a collision-limit estimate on CCSD(T)//PBE0-D3(BJ) predicts that the gas-phase reaction LaI3 → LaI2 + I (remark: not checked against measurements) has a log10 of an upper bound on the high-pressure rate constant in s⁻¹ (200 °C) of -24.6, a log10 of an upper bound on the high-pressure rate constant in s⁻¹ (300 °C) of -17.4 and a log10 of an upper bound on the high-pressure rate constant in s⁻¹ (400 °C) of -12.3.
a collision-limit estimate on ωB97M-V//PBE0-D3(BJ) predicts that the gas-phase reaction AlEt3(CO) → AlEt3 + CO (remark: not checked against measurements; at the collision or kT/h limit) has a log10 of an upper bound on the high-pressure rate constant in s⁻¹ (200 °C) of 13.0.
a collision-limit estimate on ωB97M-V//PBE0-D3(BJ) predicts that the gas-phase reaction ScCl3(SMe2) → ScCl3 + Me2S (remark: not checked against measurements) has a log10 of an upper bound on the high-pressure rate constant in s⁻¹ (200 °C) of 3.8, a log10 of an upper bound on the high-pressure rate constant in s⁻¹ (300 °C) of 6.2 and a log10 of an upper bound on the high-pressure rate constant in s⁻¹ (400 °C) of 8.0.
a collision-limit estimate on CCSD(T)//PBE0-D3(BJ) gives the gas-phase reaction In(NHtBu)3 → In(NHtBu)2 + NHtBu (remark: not checked against measurements) a log10 of an upper bound on the high-pressure rate constant in s⁻¹ (200 °C) of -10.4, a log10 of an upper bound on the high-pressure rate constant in s⁻¹ (300 °C) of -5.0 and a log10 of an upper bound on the high-pressure rate constant in s⁻¹ (400 °C) of -1.2.
a collision-limit estimate on ωB97M(2)//PBE0-D3(BJ) predicts that the gas-phase reaction ZrF4(OH2) → ZrF4 + H2O (remark: not checked against measurements) has a log10 of an upper bound on the high-pressure rate constant in s⁻¹ (200 °C) of 8.6, a log10 of an upper bound on the high-pressure rate constant in s⁻¹ (300 °C) of 9.8 and a log10 of an upper bound on the high-pressure rate constant in s⁻¹ (400 °C) of 10.7.
a collision-limit estimate on ωB97M-V//PBE0-D3(BJ) predicts that the gas-phase reaction BCl2I → BCl2 + I (remark: not checked against measurements) has a log10 of an upper bound on the high-pressure rate constant in s⁻¹ (200 °C) of -19.5, a log10 of an upper bound on the high-pressure rate constant in s⁻¹ (300 °C) of -13.2 and a log10 of an upper bound on the high-pressure rate constant in s⁻¹ (400 °C) of -8.8.
a collision-limit estimate on ωB97M-V//PBE0-D3(BJ) predicts that the gas-phase reaction Al(NH2)(NMe2)2 → Al(NH2)(NMe2) + NMe2 (remark: not checked against measurements) has a log10 of an upper bound on the high-pressure rate constant in s⁻¹ (200 °C) of -23.3, a log10 of an upper bound on the high-pressure rate constant in s⁻¹ (300 °C) of -15.8 and a log10 of an upper bound on the high-pressure rate constant in s⁻¹ (400 °C) of -10.5.
a collision-limit estimate on PBE0-D3(BJ) predicts that the gas-phase reaction RuF3 → RuF2 + F (remark: not checked against measurements; spin-orbit coupling is treated only roughly) has a log10 of an upper bound on the high-pressure rate constant in s⁻¹ (200 °C) of -18.7, a log10 of an upper bound on the high-pressure rate constant in s⁻¹ (300 °C) of -12.7 and a log10 of an upper bound on the high-pressure rate constant in s⁻¹ (400 °C) of -8.5.
a collision-limit estimate on CCSD(T)//PBE0-D3(BJ) gives the gas-phase reaction CuCp(SMe2) → CuCp + Me2S (remark: not checked against measurements) a log10 of an upper bound on the high-pressure rate constant in s⁻¹ (200 °C) of -1.7, a log10 of an upper bound on the high-pressure rate constant in s⁻¹ (300 °C) of 1.6 and a log10 of an upper bound on the high-pressure rate constant in s⁻¹ (400 °C) of 4.0.
a collision-limit estimate on r2SCAN-D4//PBE0-D3(BJ) gives the gas-phase reaction NbI → Nb + I (remark: not checked against measurements; spin-orbit coupling is treated only roughly) a log10 of an upper bound on the high-pressure rate constant in s⁻¹ (200 °C) of -18.4, a log10 of an upper bound on the high-pressure rate constant in s⁻¹ (300 °C) of -12.7 and a log10 of an upper bound on the high-pressure rate constant in s⁻¹ (400 °C) of -8.7.
a collision-limit estimate on ωB97M-V//PBE0-D3(BJ) gives the gas-phase reaction YCl2(OiPr) → YCl2 + OiPr (remark: not checked against measurements) a log10 of an upper bound on the high-pressure rate constant in s⁻¹ (200 °C) of -36.8, a log10 of an upper bound on the high-pressure rate constant in s⁻¹ (300 °C) of -27.1 and a log10 of an upper bound on the high-pressure rate constant in s⁻¹ (400 °C) of -20.3.
a collision-limit estimate on ωB97M(2)//PBE0-D3(BJ) predicts that the gas-phase reaction Ga(NMe2)2(OH) → Ga(NMe2)2 + OH (remark: not checked against measurements) has a log10 of an upper bound on the high-pressure rate constant in s⁻¹ (200 °C) of -30.9, a log10 of an upper bound on the high-pressure rate constant in s⁻¹ (300 °C) of -22.4 and a log10 of an upper bound on the high-pressure rate constant in s⁻¹ (400 °C) of -16.4.
a collision-limit estimate on r2SCAN-D4//PBE0-D3(BJ) predicts that the gas-phase reaction Zn(Me-amd)2 → Zn(Me-amd) + Me-amd (Me-amd: N,N'-dimethylacetamidinato) (remark: not checked against measurements) has a log10 of an upper bound on the high-pressure rate constant in s⁻¹ (200 °C) of -17.2, a log10 of an upper bound on the high-pressure rate constant in s⁻¹ (300 °C) of -10.6 and a log10 of an upper bound on the high-pressure rate constant in s⁻¹ (400 °C) of -6.0.
a collision-limit estimate on ωB97M-V//PBE0-D3(BJ) predicts that the gas-phase reaction Fe(C2Me2)(CO)4 → Fe(C2Me2)(CO)3 + CO (C2Me2: 2-butyne) (remark: not checked against measurements) has a log10 of an upper bound on the high-pressure rate constant in s⁻¹ (200 °C) of 11.3 and a log10 of an upper bound on the high-pressure rate constant in s⁻¹ (300 °C) of 12.5.
a collision-limit estimate on CCSD(T)//PBE0-D3(BJ) gives the gas-phase reaction Al(OMe)3 → Al(OMe)2 + OMe (remark: not checked against measurements) a log10 of an upper bound on the high-pressure rate constant in s⁻¹ (200 °C) of -33.7, a log10 of an upper bound on the high-pressure rate constant in s⁻¹ (300 °C) of -24.4 and a log10 of an upper bound on the high-pressure rate constant in s⁻¹ (400 °C) of -17.9.
a collision-limit estimate on ωB97M(2)//PBE0-D3(BJ) gives the gas-phase reaction Ni(CO)3(PF3) → Ni(CO)3 + PF3 (remark: not checked against measurements) a log10 of an upper bound on the high-pressure rate constant in s⁻¹ (200 °C) of 1.9, a log10 of an upper bound on the high-pressure rate constant in s⁻¹ (300 °C) of 4.9 and a log10 of an upper bound on the high-pressure rate constant in s⁻¹ (400 °C) of 6.9.
a collision-limit estimate on PBE0-D3(BJ) predicts that the gas-phase reaction [GaCl2I]2 → 2 GaCl2I (remark: not checked against measurements) has a log10 of an upper bound on the high-pressure rate constant in s⁻¹ (200 °C) of 8.9, a log10 of an upper bound on the high-pressure rate constant in s⁻¹ (300 °C) of 10.7 and a log10 of an upper bound on the high-pressure rate constant in s⁻¹ (400 °C) of 12.0.
a collision-limit estimate on ωB97M-V//PBE0-D3(BJ) gives the gas-phase reaction IrCp(CO)(CNMe) → IrCp(CNMe) + CO (CNMe: methyl isocyanide) (remark: not checked against measurements; a ground state's spin is unsure) a log10 of an upper bound on the high-pressure rate constant in s⁻¹ (200 °C) of -10.9, a log10 of an upper bound on the high-pressure rate constant in s⁻¹ (300 °C) of -5.6 and a log10 of an upper bound on the high-pressure rate constant in s⁻¹ (400 °C) of -2.0.
a collision-limit estimate on PBE0-D3(BJ) predicts that the gas-phase reaction NbCl5(py) → NbCl5 + pyridine (py: pyridine) (remark: not checked against measurements) has a log10 of an upper bound on the high-pressure rate constant in s⁻¹ (200 °C) of 7.0, a log10 of an upper bound on the high-pressure rate constant in s⁻¹ (300 °C) of 9.0 and a log10 of an upper bound on the high-pressure rate constant in s⁻¹ (400 °C) of 10.4.
a collision-limit estimate on r2SCAN-D4//PBE0-D3(BJ) gives the gas-phase reaction ZrCl3(NEt2) → ZrCl2(NEt2) + Cl (remark: not checked against measurements) a log10 of an upper bound on the high-pressure rate constant in s⁻¹ (200 °C) of -36.9, a log10 of an upper bound on the high-pressure rate constant in s⁻¹ (300 °C) of -27.4 and a log10 of an upper bound on the high-pressure rate constant in s⁻¹ (400 °C) of -20.8.
a collision-limit estimate on r2SCAN-D4//PBE0-D3(BJ) gives the gas-phase reaction ZnCl(OSiH3) → Zn(OSiH3) + Cl (remark: not checked against measurements) a log10 of an upper bound on the high-pressure rate constant in s⁻¹ (200 °C) of -30.7, a log10 of an upper bound on the high-pressure rate constant in s⁻¹ (300 °C) of -22.4 and a log10 of an upper bound on the high-pressure rate constant in s⁻¹ (400 °C) of -16.6.
a collision-limit estimate on ωB97M(2)//PBE0-D3(BJ) predicts that the gas-phase reaction ScCl2(NH2) → ScCl2 + NH2 (remark: not checked against measurements) has a log10 of an upper bound on the high-pressure rate constant in s⁻¹ (200 °C) of -29.0, a log10 of an upper bound on the high-pressure rate constant in s⁻¹ (300 °C) of -20.8 and a log10 of an upper bound on the high-pressure rate constant in s⁻¹ (400 °C) of -15.1.
a collision-limit estimate on PBE0-D3(BJ) gives the gas-phase reaction Si(NMe2)(OH)3 → Si(NMe2)(OH)2 + OH (remark: not checked against measurements) a log10 of an upper bound on the high-pressure rate constant in s⁻¹ (200 °C) of -41.3, a log10 of an upper bound on the high-pressure rate constant in s⁻¹ (300 °C) of -30.9 and a log10 of an upper bound on the high-pressure rate constant in s⁻¹ (400 °C) of -23.6.
a collision-limit estimate on ωB97M-V//PBE0-D3(BJ) predicts that the gas-phase reaction [ScMe3]2 → 2 ScMe3 (remark: not checked against measurements; unsure, as CCSD(T) disagrees) has a log10 of an upper bound on the high-pressure rate constant in s⁻¹ (200 °C) of -2.3, a log10 of an upper bound on the high-pressure rate constant in s⁻¹ (300 °C) of 1.6 and a log10 of an upper bound on the high-pressure rate constant in s⁻¹ (400 °C) of 4.4.
a collision-limit estimate on CCSD(T)//PBE0-D3(BJ) gives the gas-phase reaction VCl → V + Cl (remark: not checked against measurements; a ground state's spin is unsure; a large T1 diagnostic) a log10 of an upper bound on the high-pressure rate constant in s⁻¹ (200 °C) of -29.6, a log10 of an upper bound on the high-pressure rate constant in s⁻¹ (300 °C) of -21.8 and a log10 of an upper bound on the high-pressure rate constant in s⁻¹ (400 °C) of -16.4.
a collision-limit estimate on r2SCAN-D4//PBE0-D3(BJ) predicts that the gas-phase reaction CuCl(PMe3) → CuCl + PMe3 (remark: not checked against measurements) has a log10 of an upper bound on the high-pressure rate constant in s⁻¹ (200 °C) of -9.9, a log10 of an upper bound on the high-pressure rate constant in s⁻¹ (300 °C) of -5.1 and a log10 of an upper bound on the high-pressure rate constant in s⁻¹ (400 °C) of -1.7.
a collision-limit estimate on ωB97M-V//PBE0-D3(BJ) predicts that the gas-phase reaction Ru(acac)2(cod) → Ru(acac)2 + cod (acac: acetylacetonato, cod: 1,5-cyclooctadiene) (remark: not checked against measurements) has a log10 of an upper bound on the high-pressure rate constant in s⁻¹ (200 °C) of -2.8, a log10 of an upper bound on the high-pressure rate constant in s⁻¹ (300 °C) of 1.5 and a log10 of an upper bound on the high-pressure rate constant in s⁻¹ (400 °C) of 4.5.
a collision-limit estimate on PBE0-D3(BJ) predicts that the gas-phase reaction Ru(dmp)2 → Ru(dmp) + dmp (dmp: 3-dimethylaminopropyl) (remark: not checked against measurements; a ground state's spin is unsure) has a log10 of an upper bound on the high-pressure rate constant in s⁻¹ (200 °C) of -18.0, a log10 of an upper bound on the high-pressure rate constant in s⁻¹ (300 °C) of -10.9 and a log10 of an upper bound on the high-pressure rate constant in s⁻¹ (400 °C) of -5.9.
a collision-limit estimate on ωB97M-V//PBE0-D3(BJ) predicts that the gas-phase reaction WCl3(NMe2)3 → WCl2(NMe2)3 + Cl (remark: not checked against measurements; the functionals disagree widely) has a log10 of an upper bound on the high-pressure rate constant in s⁻¹ (200 °C) of -11.1, a log10 of an upper bound on the high-pressure rate constant in s⁻¹ (300 °C) of -6.2 and a log10 of an upper bound on the high-pressure rate constant in s⁻¹ (400 °C) of -2.7.
a collision-limit estimate on CCSD(T)//PBE0-D3(BJ) predicts that the gas-phase reaction HfMe2 → HfMe + Me (remark: not checked against measurements; spin-orbit coupling is treated only roughly) has a log10 of an upper bound on the high-pressure rate constant in s⁻¹ (200 °C) of -16.1, a log10 of an upper bound on the high-pressure rate constant in s⁻¹ (300 °C) of -10.4 and a log10 of an upper bound on the high-pressure rate constant in s⁻¹ (400 °C) of -6.4.
a collision-limit estimate on CCSD(T)//PBE0-D3(BJ) gives the gas-phase reaction NiCl2(tmeda) → NiCl2 + tmeda (tmeda: tetramethylethylenediamine) (remark: not checked against measurements; the program warned about an electronic state) a log10 of an upper bound on the high-pressure rate constant in s⁻¹ (200 °C) of -11.2, a log10 of an upper bound on the high-pressure rate constant in s⁻¹ (300 °C) of -6.0 and a log10 of an upper bound on the high-pressure rate constant in s⁻¹ (400 °C) of -2.4.
a collision-limit estimate on r2SCAN-D4//PBE0-D3(BJ) gives the gas-phase reaction Co(thd)2 → Co(thd) + thd (thd: 2,2,6,6-tetramethyl-3,5-heptanedionato) (remark: not checked against measurements) a log10 of an upper bound on the high-pressure rate constant in s⁻¹ (200 °C) of -27.3, a log10 of an upper bound on the high-pressure rate constant in s⁻¹ (300 °C) of -18.7 and a log10 of an upper bound on the high-pressure rate constant in s⁻¹ (400 °C) of -12.7.